| formula | space group | case | theory | remark | result |
|---|---|---|---|---|---|
| clean α-Al2O3(0001) surface | - | band of the antisymmetric Al-O stretch of O bonded to three Al and Mo (the higher in wavenumber of 2 such; one mode per cell) at the reacting site after the step MoF6 → MoF5* + F*, 1.4 nm² cell | rev-vdW-DF2 | such values missed their lab check in r2SCAN+rVV10; the product may have lower forms | harmonic frequency ω 757 cm⁻¹ |
| bare (110)-oriented W | - | band of the W-O stretch of O bonded to C and two W (mixed with the skeletal bend at C bonded to O, Ru and three W; one mode per cell) at the reacting site after the step Ru(dmbd)(CO)3 → Ru(dmbd)(CO)2* + CO* (dmbd = 2,3-dimethylbutadiene), 1.1 nm² cell | r²SCAN+rVV10 | such values missed their lab check in r2SCAN+rVV10; the product may have lower forms | harmonic frequency ω 316 cm⁻¹; harmonic freq. (deuterated, H → D) 316 cm⁻¹ |
| α-cristobalite SiO2(101) slab bearing 4.9 single silanols (≡Si-OH) per square nanometer of surface | - | band of the antisymmetric Ir-C stretch of CH bonded to two C and Ir (mixed with the skeletal bend at CH bonded to two C and Ir; rock of CH2 bonded to two C; the higher in wavenumber of 2 such; 2 modes per cell) at the reacting site after the step O-H* + Ir(EtCp)(cod) → O-Ir(cod)* + EtCpH (cod = 1,5-cyclooctadiene), 1.6 nm² cell | r²SCAN+rVV10 | such values missed their lab check in r2SCAN+rVV10; the product may have lower forms | intensity-weighted average harmonic wavenumber 512 cm⁻¹; harmonic freq. (deuterated, H → D) 459 cm⁻¹ |
| β-Si3N4(0001) with 6.0 NH2/nm² and 6.0 NH/nm² | - | band of the antisymmetric B-H stretch of BH2 bonded to B and N (2 modes per cell) at the reacting site after the step N-H* + B2H6 → N-B2H5* + H2, 1.5 nm² cell | DFT (PBEsol) | such values missed their lab check in r2SCAN+rVV10; the product may have lower forms | intensity-weighted average harmonic wavenumber 2536 cm⁻¹ |
| 4H-SiC | - | Cl-for-C substitution complexed with a P-for-Si substitution, 4H polytype, charge +1, Cs symmetry, local vibrational mode: the 2nd highest of 3, mostly of atoms other than the defect's P, in a phonon gap | r2SCAN meta-GGA | its lab check passed, but had no case like this | harmonic frequency ω 673 cm⁻¹; harmonic wavenumber for ¹²C → ¹³C isotopic substitution at a site 1.81 Å from the P atom of the defect 656 cm⁻¹ |
| hydroxylated hexagonal La2O3(0001), with 10.0 OH per nm² | - | band of the symmetric La-O stretch of OH bonded to Hf and two La (mixed with the antisymmetric La-O stretch of O bonded to Hf and three La; skeletal bend at Hf bonded to two Cl and four O; one mode per cell) at the reacting site after the step O-HfCl3* + H2O → O-HfCl2(OH)* + HCl (earlier: HfCl4 binds at O-H and loses Cl as HCl), 1.2 nm² cell | rev-vdW-DF2 | such values missed their lab check in r2SCAN+rVV10; one of several forms of this termination; the product may have lower forms; less sure, as it couples to atoms that were held | harmonic frequency ω 314 cm⁻¹ |
| InGaZnO4 (amorphous, surface OH: 6.9 nm⁻²) | - | band of the bend of OH bonded to Ga (mixed with the bend of OH bonded to two Zn; the higher in wavenumber of 2 such; one mode per cell) at the reacting site after the step O-H* + AlMe3 → O-AlMe2* + CH4, 1.2 nm² cell | r²SCAN+rVV10 | such values missed their lab check in r2SCAN+rVV10; one small patch, and a learned potential made the glass; the product may have lower forms | harmonic frequency ω 933 cm⁻¹; harmonic freq. (deuterated, H → D) 690 cm⁻¹ |
| otherwise H-covered Si(110) | - | band of the Si-H stretch of SiH bonded to three Si (2 modes per cell) at the reacting site after the step SiHCl3(g) → SiHCl2* + Cl* (at two bonded surface atoms (bare Ge and bare Ge)), 1.3 nm² cell | r²SCAN+rVV10 | the product may have lower forms | intensity-weighted average harmonic wavenumber 2186 cm⁻¹; Morse estimate of the anharmonic vibrational wave number 2109 cm⁻¹; harmonic freq. (deuterated, H → D) 1572 cm⁻¹ |
| bare (111)-oriented Rh | - | band of the rock of CH3 bonded to two Rh (2 modes per cell) at the reacting site after the step OMe* → O* + CH3* (earlier: OMe is adsorbed alone), 1.0 nm² cell | r²SCAN+rVV10 | such values missed their lab check in r2SCAN+rVV10; the product may have lower forms | intensity-weighted average harmonic wavenumber 655 cm⁻¹; harmonic freq. (deuterated, H → D) 482 cm⁻¹ |
| Ir(111) with a (2×2) O adlayer at quarter-monolayer coverage in fcc hollows | - | band of the bend of CH bonded to two C and Ru (the 3rd highest in wavenumber of 7 such; one mode per cell) at the reacting site after the step RuCp2 → C10H9Ru* + H* (RuCp2 dissociates at a C-H bond of a ring), 1.0 nm² cell | rev-vdW-DF2 | such values missed their lab check in r2SCAN+rVV10; the product may have lower forms | harmonic frequency ω 1231 cm⁻¹ |
| bare (110)-oriented Mo | - | band of the C-H stretch of CH3 bonded to three Mo (one mode per cell) at the reacting site after the step OMe* → O* + CH3* (earlier: OMe is adsorbed alone), 1.1 nm² cell | DFT (PBEsol) | such values missed their lab check in r2SCAN+rVV10; the product may have lower forms | harmonic frequency ω 2960 cm⁻¹ |
| cubic Y2O3 | Ia-3 | Hf-for-Y substitution complexed with an O interstitial, charge -1, C1 symmetry, local vibrational mode: the highest of 3, mainly a stretch of Hf-O | PBEsol at r²SCAN's lattice | its lab check passed, but had no case like this | harmonic frequency ω 660 cm⁻¹ |
| cubic Sc2O3 | Ia-3 | Mg-for-Sc substitution complexed with a N-for-O substitution, charge 0, C1 symmetry, local vibrational mode: the only one | r2SCAN meta-GGA | its lab check passed, but had no case like this | harmonic frequency ω 760 cm⁻¹; harmonic wavenumber after ¹⁴N → ¹⁵N isotopic substitution at the defect N atom 746 cm⁻¹; harmonic wavenumber after ¹⁶O → ¹⁸O isotopic substitution of one oxygen atom 1.56 Å from the defect's nitrogen 750 cm⁻¹ |
| GaAs | - | antisite Ga on the As sublattice complexed with a Li interstitial defect, charge 0, Cs but nearly C3v symmetry, local vibrational mode: the 4th highest of 4, mostly of atoms other than the defect's Li | r2SCAN meta-GGA | a nearby empty level may soften the modes too much; may lie within the host's longitudinal optical band | harmonic frequency ω 291 cm⁻¹; vibrational frequency in the harmonic approximation with lithium-6 rather than lithium-7 in the defect centre 292 cm⁻¹ |
| cubic In2O3 | - | Si-for-In substitution complexed with an O vacancy, charge +3, C1 symmetry, local vibrational mode: the highest of 4 | r2SCAN meta-GGA | its lab check passed, but had no case like this | harmonic frequency ω 836 cm⁻¹; harmonic frequency with the defect's ²⁸Si replaced by ³⁰Si 825 cm⁻¹ |
| H-passivated Ge(111) surface with one H bonded to each top-layer Ge | - | band of the bend of GeH bonded to three Ge (8 modes per cell) at the reacting site after the step Ge-H* + Hf(NMe2)4 → Ge-Hf(NMe2)3* + HNMe2, 1.2 nm² cell | r²SCAN+rVV10 | the product may have lower forms | intensity-weighted average harmonic wavenumber 575 cm⁻¹; harmonic freq. (deuterated, H → D) 411 cm⁻¹ |
| amorphous HfO2 with 6.7 F atoms/nm² | - | band of the Hf-F stretch of F bonded to two Hf (3 modes per cell), 1.2 nm² cell | DFT (PBEsol) | such values missed their lab check in r2SCAN+rVV10; one small patch, and a learned potential made the glass; less sure, as it couples to atoms that were held | intensity-weighted average harmonic wavenumber 466 cm⁻¹ |
| bare (0001)-oriented Ru | - | band of the antisymmetric deformation of CH3 bonded to three Ru (2 modes per cell) at the reacting site after the step AlMe2(OiPr) → AlMe(OiPr)* + Me*, 1.0 nm² cell | r²SCAN+rVV10 | such values missed their lab check in r2SCAN+rVV10; the product may have lower forms | intensity-weighted average harmonic wavenumber 1310 cm⁻¹; harmonic freq. (deuterated, H → D) 952 cm⁻¹ |
| ordered Hf0.5Zr0.5O2 | Pc | C-for-O substitution complexed with a C-for-O substitution, polar orthorhombic phase, Hf and Zr in alternate (001) planes, charge +4, at a 4-fold site of O, C1 symmetry, local vibrational mode: the 2nd highest of 4 | r2SCAN meta-GGA | its lab check passed, but had no case like this; the structure may be metastable in r2SCAN | harmonic frequency ω 1092 cm⁻¹; ω_harm (both defect ¹²C → ¹³C) 1060 cm⁻¹ |
| AlAs | - | Be-for-Al substitution complexed with a Si-for-Al substitution, charge 0, Cs symmetry, local vibrational mode: the 2nd highest of 3 | RPBE at r²SCAN's lattice | - | vibrational wavenumber in the harmonic approximation using a cell with 64 sites and a single k point 484 cm⁻¹ |
| H-passivated Si0.5Ge0.5(100)-2×1 surface with one H atom per dimer atom | - | band of the C-H stretch of CH2 bonded to C and N (the higher in wavenumber of 2 such; 2 modes per cell) at the reacting site after the step Si-H* + Hf(NEtMe)4 → Si-Hf(NEtMe)3* + HNEtMe, 1.2 nm² cell | r²SCAN+rVV10 | one random arrangement of the alloy; the product may have lower forms | intensity-weighted average harmonic wavenumber 3031 cm⁻¹; Morse estimate of the anharmonic vibrational wave number 2895 cm⁻¹; harmonic freq. (deuterated, H → D) 2242 cm⁻¹ |
| rhombohedral LaAlO3 | R-3c | Si-for-Al substitution complexed with a H interstitial defect, charge 0, C1 symmetry, local vibrational mode: the 2nd highest of 3 | r2SCAN meta-GGA | may depend on the cell's size and k-points | harmonic frequency ω 1370 cm⁻¹; wavenumber ν̃ in the harmonic approximation for ²H on the defect's H site 994 cm⁻¹; harmonic wavenumber after ¹⁶O → ¹⁸O isotopic substitution of one oxygen atom 1.99 Å from the defect's hydrogen 1367 cm⁻¹ |
| MgO | - | B-for-Mg substitution complexed with an O vacancy, charge +1, Cs symmetry, local vibrational mode: the highest of 2, an asymmetric O-B-O stretch | PBEsol at r²SCAN's lattice | its lab check passed, but had no case like this | harmonic frequency ω 1015 cm⁻¹ |
| molybdenite (MoS2) | P6_3/mmc | N-for-S substitution complexed with a N-for-S substitution, 2H polytype, at the measured lattice, charge 0, D3h symmetry, local vibrational mode: the highest of 4, mainly a stretch of N-N | HSE06 hybrid DFT | the structure may be metastable in r2SCAN | harmonic frequency ω 833 cm⁻¹ |